DFT results

r²SCAN predicts that Os2V in No. 174 has a formation energy per atom of -0.09 eV per atom. GGA-PBE gives Hf2Nb3C3Te4 in P3m1 a formation energy per atom of -0.64 eV per atom. GGA-PBE gives Pt4Lu3 in No. 148 a theoretical density of 15.66 g/cm³, an E_hull (compound itself excluded from the hull) of -15 meV per atom, a cohesion energy of 6.16 eV per atom and an electronic density of states at the Fermi level N(E_F) of 0.36 per eV per atom. r²SCAN gives VLi2HO2 in No. 164 a theoretical density of 3.14 g/cm³, an E_hull (compound itself excluded from the hull) of 27 meV per atom and a cohesion energy of 4.49 eV per atom. GGA-PBE gives CaY2SnO6 in P1 a formation energy per atom of -2.91 eV per atom. LDA predicts that RbCsO in No. 216 (compare: mixture) has a LDA equilibrium volume of 25.39 Å^3/atom and an E_f (LDA) of -1.194 eV per atom. r²SCAN predicts that Ni3Mg5Sb in No. 5 has a theoretical density of 4.58 g/cm³, an E_hull (compound itself excluded from the hull) of 45 meV per atom, a cohesion energy of 2.98 eV per atom and an electronic density of states at the Fermi level N(E_F) of 0.32 per eV per atom. a fit to the RPA's screening (on r2SCAN's bands) predicts that BeMgCaN2 in No. 129 has an inverse screening length of 1.26 Å⁻¹.